With the study of doping limits (r2SCAN+rVV10, against HSE06's band edges), we obtain for α-tetraphosphorus trisulfide an upper limit of the Fermi level under n-type doping, measured down from the CBM of 0.33 eV.
With DFT-r2SCAN, we obtain for ZrUC2 (#166) (spin polarization neglected) an enthalpy of formation of -0.63 eV/atom.
Calculations on NiAs-type palladium monoantimonide (10-10) with r2SCAN+rVV10 yield a work function Φ of 4.74 eV.
Calculations on In3ScS6 (#141) with r2SCAN+rVV10 yield a calculated smallest valence-to-conduction band separation at the same k-point of 1.34 eV.
Calculations on BiZr (#194) with DFT-r2SCAN yield a bulk modulus B of 87 GPa.
Calculations on Fe2Ca3O7 (#36) with DFT-r2SCAN (remark: the magnetic order is undecided) yield a largest local moment of 3.13 μB, a magnetic polarization J of 0.00 T, a magnitude of the spin polarisation P at the Fermi energy of 0.00 % and a magnetic energy difference ΔE = E_other − EFM (lowest-energy other order) of -1 meV per magnetic atom.
With RPBE, we obtain for the (001) surface of Fe14GaAl (Cmmm) an O adsorption energy (RPBE) of -0.714 eV.
With DFT-r2SCAN, we obtain for ordered TiGe0.5Si0.5 (#11) a modulus of rigidity (G) of 92 GPa and a Young's modulus of 227 GPa.
Calculations on In2MgGeN4 (#121) with G0W0@r2SCAN (with r2SCAN's spin-orbit coupling added) yield a calculated direct bandgap Eg,dir (G0W0 with SOC) of 2.09 eV and a calculated minimum direct gap minus fundamental gap from G0W0 with spin-orbit coupling of 0.00 eV.
With DFT-HSE06, we obtain for BaSbSe2F (#2) a calculated smallest valence-to-conduction band separation at the same k-point of 2.11 eV.
With DFT-r2SCAN, we obtain for Hf8CN4 (#166) a magnetization M of 0.00 Bohr magnetons per atom.
With DFT-HSE06, we obtain for SnTbO3Cl (#12) an enthalpy of formation of -2.45 eV/atom.